DFT results

ScFeRh2 (Fm-3m)
functional: r²SCAN
volume magnetization μ_0M: 0.90 T
spin polarization at the Fermi level: -57 %

CaSnN2 (I-42d)
functional: r²SCAN
remark: elastically unstable
C11: 242 GPa
C12: 68.5 GPa
C13: 84.2 GPa
C33: 71.4 GPa
C44: 63.6 GPa
C66: -3.9 GPa

CrMn2CoN (P4/mmm)
functional: r²SCAN
Cr 3d orbital occupancy per atom: 4.8
band center ε_3d − E_F of occupied Cr states: -2.59 eV
Mn 3d orbital occupancy per atom: 5.5
band center ε_3d − E_F of occupied Mn states: -3.02 eV
Co 3d orbital occupancy per atom: 7.7
band center ε_3d − E_F of occupied Co states: -2.54 eV

IrGa5 (I4/mcm), 193Ir Mössbauer effect
functional: r²SCAN
Ir isomer shift δ (vs. Ir metal): -0.36 mm/s

KTl2Ni2F7 (I4/mmm)
functional: r2SCAN+U shifted to the HSE06 gap
RI (long-wavelength limit): 1.76
ε_inf: 3.09
optical constant n at 589 nm: 1.79
birefringence Δn at long wavelengths: 0.016
double refraction for 589 nm light: 0.019
Abbe no.: 31

Rb3NpV2Se6 (C2/m)
functional: r2SCAN+rVV10
E_form: -1.37 eV atom⁻¹

Zn5MnO4(BO3)2 (Pmc21)
functional: r2SCAN+U
net magnetic moment μ: 0.17 μ_B/atom

Y3Ag4Zn2 (Amm2)
functional: r²SCAN
C11: 87.7 GPa
C12: 73.3 GPa
C13: 73.6 GPa
C22: 107 GPa
C23: 59.0 GPa
C33: 110 GPa